Simulation summary

1. first intermediate in H3PO4-induced Sc–O bond rupture in water for a ScCl2(H2O)–OSc(OH)2(H2O) cluster representing Sc2O3, 3 further explicit waters, etchant at 1 mol/L, a path on which the metal first binds the new group; at this point: with the bond whole and a new group other than water on the metal: ωB97M-V/SMD//B3LYP-D4 WBI of the Sc–O bond to the leaving group 0.51, IAO-derived charge of the scandium center 1.16 e, net atomic charge of the leaving O from IAO population analysis -0.80 e